First-principles data

[r2SCAN molecular dynamics] initially adsorbate-free Al(110) slab with F added at an areal density of 8.9 nm⁻², recoil ejection of AlF from the surface, 6.032 eV outward recoil normal to the surface applied to all of AlF including shared ligands, one trajectory, 7 Al-Al and 1 F-Al bonds to the surface, Al 4.31 Å below the highest atom, A = 0.90 nm², T = 0 K: AlF kinetic energy perpendicular to the surface at 592.42 fs = 0.61 eV, AlF kinetic energy perpendicular to the surface at 621.84 fs = 0.61 eV